Calculated properties

Within PBEsol, Cl$_2$P$_2$VW [P$\bar{6}$m2, hexagonal] (remark: doubtful: the k-mesh, or the interpolation on it, may be too coarse) is found to have an average DOS within approximately ±0.2 eV of the Fermi level of 0.687 states/eV per atom.
NiRuSi$_4$ [P4/mmm, tetragonal] was studied in PBEsol, where its average DOS within approximately ±0.2 eV of the Fermi level equals 0.354 states/eV per atom, its VRH shear modulus G equals 48.73 GPa, its modulus of elasticity (Hill average) equals 133.4 GPa, its elastic constant C$_{11}$ equals 223.0 GPa, its elastic constant C$_{12}$ equals 120.6 GPa and its elastic constant C$_{13}$ equals 155.2 GPa.
Within PBEsol, Co$_2$GePt$_2$Si$_3$ [Pm, monoclinic] is found to have an average DOS within approximately ±0.2 eV of the Fermi level of 0.200 states/eV per atom.
Within PBEsol, L10 AgAu [P4/mmm, tetragonal] ((100)-plane biaxial strain: +1%) is found to have an average DOS within approximately ±0.2 eV of the Fermi level of 0.243 states/eV per atom, an average Fermi velocity of 11.59 10⁵ m/s, a total energy per atom referenced to zero strain of 2.304 meV/atom and a mean biaxial stress (tension positive) of 2.225 GPa.
Within r²SCAN, LaPd2Sb2 [P4/nmm] is found to have an average DOS within approximately ±0.2 eV of the Fermi level of 0.347 states/eV per atom.
Pt3NiGeSi3 [Pm] (+1% uniaxial strain along [100]) was studied in r²SCAN, where its average DOS within approximately ±0.2 eV of the Fermi level equals 0.257 states/eV per atom.
Within LDA, Ge$_3$Sn$_5$ [Cm, monoclinic] is found to have an average DOS within approximately ±0.2 eV of the Fermi level of 0.085 states/eV per atom.
CdO$_2$Si [P$\bar{6}$m2, hexagonal] was studied in rev-vdW-DF2, where its average DOS within approximately ±0.2 eV of the Fermi level equals 0.055 states/eV per atom.
Ge$_5$SiSn$_2$ [P3m1, trigonal] (+3.6% [0001]/[11$\bar{2}$0] shear strain) was studied in PBEsol, where its average DOS within approximately ±0.2 eV of the Fermi level equals 0.122 states/eV per atom, its total energy per atom referenced to zero strain equals 3.066 meV/atom and its τ equals 1.089 GPa.
Within PBE, AsGa$_3$InN$_3$ [P3m1, trigonal] is found to have an average DOS within approximately ±0.2 eV of the Fermi level of 0.118 states/eV per atom.
Ti2P2As3I3 [Cm] was studied in LDA, where its average DOS within approximately ±0.2 eV of the Fermi level equals 0.402 states/eV per atom.
Within r²SCAN, silicon carbide [P$\bar{6}$m2, hexagonal] is found to have an average DOS within approximately ±0.2 eV of the Fermi level of 0.264 states/eV per atom and an average Fermi velocity of 11.54 10⁵ m/s.
Hf$_2$NbSc [Pmm2, orthorhombic] ((001) in-plane biaxial strain of +1.5%, no out-of-plane cell relaxation) was studied in PBE, where its average DOS within approximately ±0.2 eV of the Fermi level equals 0.959 states/eV per atom, its average Fermi velocity equals 2.824 10⁵ m/s, its total energy per atom referenced to zero strain equals 6.591 meV/atom and its mean biaxial stress (tension positive) equals 3.461 GPa.
B$_2$InN$_2$Sb [P3m1, trigonal] was studied in r2SCAN+D3(BJ), where its average DOS within approximately ±0.2 eV of the Fermi level equals 0.123 states/eV per atom.
Ba2MnNiO6 [P4/mmm] was studied in revPBE, where its average DOS within approximately ±0.2 eV of the Fermi level equals 0.981 states/eV per atom, its spin polarization near the Fermi level equals -1.81 % and its largest local spin magnetic moment μ$_{spin}$ equals 2.447 μB.
AgTa [P4/nmm, tetragonal] (+4.5% [110]/[001] shear strain) was studied in SCAN, where its average DOS within approximately ±0.2 eV of the Fermi level equals 0.726 states/eV per atom, its average Fermi velocity equals 4.404 10⁵ m/s, its total energy per atom referenced to zero strain equals 9.030 meV/atom and its τ equals 3.597 GPa.
Within r2SCAN+rVV10, TiNbRu4Al2 [R-3m] (+0.5% biaxial strain in the (0001) plane) is found to have an average DOS within approximately ±0.2 eV of the Fermi level of 0.543 states/eV per atom.
Ta2NbSe2Te4 [Cm] (-1.5% uniaxial strain along [001]) was studied in PBE+D3(BJ), where its average DOS within approximately ±0.2 eV of the Fermi level equals 0.355 states/eV per atom, its total energy per atom referenced to zero strain equals 1.535 meV/atom and its stress along the uniaxial loading direction (positive for tension) equals -1.255 GPa.
Within optB88-vdW, AgCrSeTe [R3m, rhombohedral] is found to have an average DOS within approximately ±0.2 eV of the Fermi level of 0.471 states/eV per atom, an average Fermi velocity of 3.417 10⁵ m/s, a spin polarization near the Fermi level of 98.65 % and a largest local spin magnetic moment μ$_{spin}$ of 3.177 μB.
Within revPBE, CuGaOSe [R3m, rhombohedral] (at 1.5 GPa) is found to have an average DOS within approximately ±0.2 eV of the Fermi level of 0.384 states/eV per atom and an average Fermi velocity of 3.021 10⁵ m/s.
Within PBEsol, Nb3V2N5 [I4/mmm] (-1% biaxial strain in the (001) plane) is found to have an average DOS within approximately ±0.2 eV of the Fermi level of 0.656 states/eV per atom, a spin polarization near the Fermi level of 19.19 %, a largest local spin magnetic moment μ$_{spin}$ of 0.734 μB, a total energy per atom referenced to zero strain of 4.416 meV/atom and a mean biaxial stress (tension positive) of -7.199 GPa.
CoNbRhRu [Pmmm, orthorhombic] ((001)-plane biaxial strain: +3%) was studied in PW91, where its average DOS within approximately ±0.2 eV of the Fermi level equals 0.965 states/eV per atom and its average Fermi velocity equals 3.776 10⁵ m/s.
S$_5$TaV [Pm, monoclinic] (at 7.5 GPa) was studied in LDA, where its average DOS within approximately ±0.2 eV of the Fermi level equals 0.457 states/eV per atom.
MnCo [P-6m2] was studied in PBEsol (remark: doubtful), where its average DOS within approximately ±0.2 eV of the Fermi level equals 1.297 states/eV per atom.